First-principles data

GaAlSe<sub>3</sub>, substitutional Sn on the Ga site in a sheet, substitution level 1/6 by HSE06 → CBM depth below vacuum 5.3 eV
BaNd<sub>2</sub>CoO<sub>5</sub> (space group Immm, orthorhombic), (100) facet, 3.7 Å thick by r2SCAN → CBM depth below vacuum 1.6 eV
LuBiO4 (space group P2/c), (010) surface, 10.8 Å film by r2SCAN+SOC (remark: doubtful: the cells may differ in a second way, such as a distortion that only some of them made, so their differences needn't come from the stated change) → CBM depth below vacuum 6.0 eV
CrSnO<sub>4</sub> (space group I-4m2, tetragonal), (100) facet, 7.6 Å thick by PBEsol → CBM depth below vacuum 5.2 eV
Bi5Sb7, (010) film, about 13 Å thick ({11-20} on the underlying hexagonal axes), with P for the outermost Sb by HSE06 → CBM depth below vacuum 4.3 eV
Ga<sub>2</sub>STe<sub>2</sub> (space group Imm2, orthorhombic), (100) facet, 12.3 Å thick by HSE06 → CBM depth below vacuum 3.7 eV
LaH<sub>2</sub>Cl (space group R-3m, rhombohedral), two-dimensional (2D) nanosheet, 3 monolayers by TASK → CBM depth below vacuum 3.2 eV
SnHg3S4 (space group I-42m), (100) surface, 12.0 Å film by r2SCAN → CBM depth below vacuum 4.3 eV
RbKCdO2 (space group I4mm), (110) surface, 11.3 Å film by HSE06 → CBM depth below vacuum 1.8 eV
Sc<sub>2</sub>BiSbO<sub>8</sub> (space group Cmmm, orthorhombic), (010) facet, 10.4 Å thick by r2SCAN+D3(BJ)-ATM → CBM depth below vacuum 6.5 eV
MgHgS<sub>2</sub> (space group Pna2<sub>1</sub>, orthorhombic), (010) facet, 8.1 Å thick by HSE12s → CBM depth below vacuum 3.9 eV
SrSnO3 (space group R-3c), (11-20) surface, 5.8 Å film by PBEsol → CBM depth below vacuum 3.9 eV